DFT results

SiO<sub>2</sub>(101) (α-cristobalite, single SiOH: 4.9 nm⁻²), surface O atom (bonded to Si, and to Hf of the adsorbate; 0.3 Å below the adsorbate-free surface's top heavy atom) beside the adsorbed product of the step O-HfCl3* + AcOH → O-HfCl2(OAc)* + HCl (earlier: HfCl4 binds at O-H and loses Cl as HCl), areal coverage of 0.61 per square nanometer; r2SCAN on r2SCAN+rVV10 geometries (remark: the product may have lower forms); initial-state Bader charge of O (no core hole) -1.44 e; final-state Bader charge of O, including the core-hole charge -0.82 e